Gd-doped polar orthorhombic Hf0.5Zr0.5O2 (Pca2₁) with Gd on 6.25% of cation sites and charge-compensating vacancies on 1.56% of O sites, (111) growth plane, +1% biaxial strain, disorder represented by a single quasi-random Hf15Zr15Gd2O63 supercell by r²SCAN+rVV10 => average effective coordination number of Gd 6.4, average bond length of Gd 2.303 Å, average effective coordination number of Hf 6.7, average bond length of Hf 2.137 Å, average effective coordination number of Zr 6.5, average bond length of Zr 2.147 Å